Computed values

| Compound | Space group | Functional | Result |
|---|---|---|---|
| SrY₂ZnO₅ | Pnma | r²SCAN | formation energy -3.15 eV per atom |
| RbBC₇ | P6̄m2 | r²SCAN+rVV10 | volume 13.7 Å³ per atom |